DFT results

With ωB97X-D3(BJ), we obtain for the transition state for the protolysis reaction ZrF$_4$ + HN(CH$_3$)$_2$ → Zr(N(CH$_3$)$_2$)F$_3$ + HF in the gas phase (singlet PES) a Zr···F separation in the bond undergoing cleavage of 2.53 Å, a Mayer bond order of the breaking Zr–F bond of 0.16, a H···N separation in the bond undergoing cleavage of 2.66 Å, a Mayer bond order of the breaking H–N bond of 0.00, an interatomic distance R(Zr-N) of the incipient bond of 2.02 Å and a MBO(Zr···N) for the bond being formed of 0.94.